First-principles data

GGA-PBEsol gives Zn/Ta-substituted SrTiO$_3$ in the perovskite structure (1 Ti-site Zn and 2 Ti-site Ta per 4 f.u.) (lowest-energy config. found, stress = 0, SG P1, pseudocubic a ≤ b ≤ c) (remark: the same calculation in r2SCAN+rVV10 missed its lab check; functionals disagree on whether it's polar; the cell is polar, so this may be a frozen ferroelectric's response; omits the quantum motion that keeps real SrTiO3 non-polar) a soft-mode wavenumber along a of 42 cm^-1, an ω$_{soft}$ (E ∥ b) of 62 cm^-1, a frequency of the soft mode polarized along c of 42 cm^-1, a relative weight of the soft mode in the phonon part of the permittivity (E ∥ a) of 0.79, a relative weight of the soft mode in the phonon part of the permittivity (E ∥ b) of 0.32 and a proportion of the ionic dielectric response along c arising from the soft phonon of 0.25.
ωB97X-D3(BJ) predicts that gaseous InBr3(NHMe2) (name: tribromo(dimethylamine)indium) has a q$_{Hirshfeld}$(In) of 0.45 e, a per-atom Br Hirshfeld charge of -0.25 e and a Hirshfeld charge on the dimethylamine ligand of 0.30 e.
r2SCAN+rVV10 gives a single Cu adatom on Ru(0001) with Zn in a quarter of its top layer (remark: this method missed its lab check on metal adatoms; the slab's magnetism may be an artefact; the added element's arrangement is assumed) an adatom adsorption energy E$_{ads}$ (gas-phase atom as zero, negative if bound) of -3.532 eV.
rev-vdW-DF2 gives the reaction H2* → 2 H* on Ir(111) precovered with 7.8 CH per nm² (1.03 nm² cell) (remark: not checked against measurements) a ΔE$_{rxn}$ (species adsorbed separately) of -0.56 eV.
r²SCAN predicts that an O atom (bonded to 2 In and 2 Zn; 3.56 Å from the defect) at an O vacancy holding one H (charge +1; as H on metal; the missing O was bonded to 1 In and 3 Zn; nearest metals Zn at 1.7 Å, In at 2.2 Å, Zn at 2.4 Å, Zn at 2.5 Å and In at 3.3 Å) in amorphous In-Zn oxide (In:Zn = 1:1) (remark: such values missed their lab check; a learned potential made the glass) has a ¹⁷O NMR quadrupolar coupling parameter C_Q of 2.61 MHz and a quadrupolar asymmetry parameter η$_Q$ of 0.02.
harmonic transition-state theory on rev-vdW-DF2 gives the reaction Al(N(CH3)2)3* + CoCl2* → Al(N(CH3)2)3Cl* + CoCl* on Al/Co-terminated CoAl(110) (remark: this method missed its lab check on barriers; the barrier may be far too high, as the path may not begin at the reactant's lowest pose) a log10(k$_f$/s⁻¹) at 200 °C, per site at unit coverages of -1.9, a log10(k$_f$/s⁻¹) at 300 °C, per site at unit coverages of 0.5 and a log10(k$_f$/s⁻¹) at 400 °C, per site at unit coverages of 2.3.
HISS gives O interstitial in amorphous InGaZnO$_4$ (at a site where it rests at charge 0 as a peroxide ion, with O bonded to In at 2.15 Å, Ga at 2.20 Å, In at 2.30 Å, and O bonded to Ga at 1.95 Å, Zn at 2.13 Å) (remark: a learned potential made the glass; not checked against measurements, and a related check on crystals missed; a single hole may be bound too weakly; one site in one model; includes a lasting rearrangement of the glass) a correlation energy U including structural relaxation of -2.04 eV.
ωB97M-V/SMD//B3LYP-D4 predicts that water attack on SiH$_2$(SiH$_3$)-H (a cluster analogue of silicon) with Si–H bond rupture in aqueous media (extra explicit H2O: 3, medium: pure water, path: associative, not the lowest found) (remark: this method missed its lab check) has an overall free-energy barrier ΔG‡ (25 °C, largest climb from the reactants or any earlier minimum) of 135.1 kJ mol⁻¹.
HSE06 predicts that an oxygen divacancy in hafnon (hafnium(IV) silicate) (charge -1, spin 1/2, about C1 symmetry, nucleus: Hf with 7 O at 2.11 to 2.28 Å, 3.49 Å from the atom with the most spin) (remark: hardly checked against measurements for such a metal; this charge is never the stable one; the orbital term is left out, and may be large; the isotropic part lacks core polarization) has a Hf-177 isotropic HFCC of 43.9 MHz and a dipolar ¹⁷⁷Hf hyperfine coupling constant T (A∥ = a$_{iso}$ + 2T) of 4.96 MHz.
a collision-limit estimate on ωB97M(2)//PBE0-D3(BJ) gives the gas-phase reaction AlMe2(CH2SiMe3) → AlMe2 + CH2SiMe3 (remark: not checked against measurements) a maximum possible log10 k∞ at 200 °C, k∞ in s⁻¹ of -19.8, a maximum possible log10 k∞ at 300 °C, k∞ in s⁻¹ of -12.9 and a maximum possible log10 k∞ at 400 °C, k∞ in s⁻¹ of -8.0.
HSE06-D3(BJ)//r2SCAN+rVV10 gives the etch step Cl(g) → Cl (on its neighbour Si), with the surface's Ge-Si (the named bond) parted (the first reaction of Cl• near the Ge-Si dimer bond of (*Si)2(*SiCl)GeCl; Ge in place of the reacting Si atom) on Si(100)(2×1)-Cl, one Cl atop each dimer atom (1.18 nm² supercell) (remark: this method missed its lab check on barriers; another bond may react more easily; its electronic state is in doubt; semilocal DFT tends to lower or remove radicals' barriers; the etchant has already bound at the start; the path was followed in a higher electronic state; the saddle covers only part of the step; the saddle may be that of another motion) an energy barrier for the back reaction of 0.96 eV.
HSE06 on r2SCAN geometries predicts that a Ga atom (bonded to 4 O; 2.89 Å from the defect) at interstitial H (charge -1; as H on metal; nearest metals Ga at 1.6 Å, Zn at 1.8 Å, Ga at 2.9 Å, Ga at 3.2 Å and Zn at 3.2 Å) in amorphous gallium-zinc oxide (2:1 Ga:Zn) (remark: such values missed their lab check; a learned potential made the glass; usually not the lowest form at this charge; includes a lasting rearrangement of the glass) has a ⁷¹Ga quadrupolar coupling constant C_Q of -28.2 MHz.
r2SCAN+rVV10 predicts that the reaction Ti(NMe2)4 → Ti(NMe2)3* + NMe2* (Ti(NMe2)4 = tetrakis(dimethylamido)titanium) on amorphous HfO2 with 6.7 OH per nm² (1.19 nm² cell) (remark: one patch of a glass that a learned potential made) has a Bader charge of the reacting Hf atom at the transition state of 2.68 e, a Bader charge of the reacting O atom at the transition state of -1.30 e, a Bader charge of the reacting Ti atom at the transition state of 2.11 e and a Bader charge of the reacting N atom at the transition state of -1.24 e.
r²SCAN gives interstitial Ag in wurtzite zinc monoxide a Bader charge of the Ag atom in charge state +1 of 0.50 e.
ωB97M-V/SMD//B3LYP-D4 gives the second intermediate (INT2) in Si-N bond cleavage by OH⁻(aq) in silicon nitride represented by the cluster Si(NH₂)₃-NHSi(OH)₃ (3 further explicit waters, etchant at 1 mol/L, associative path; at this point: adduct) a WBI(Si–N_leaving) of 0.75, an IAO partial charge of the central Si of 1.73 e, an IAO atomic charge on the departing N atom of -1.21 e and a Wiberg bond order (WBO) of the new silicon–oxygen bond of 0.60.
r²SCAN gives interstitial Al in zinc-blende boron monophosphide (F$\bar{4}$3m) a r$_{min}$(Al–B), charge state q = 0 of 1.98 Å.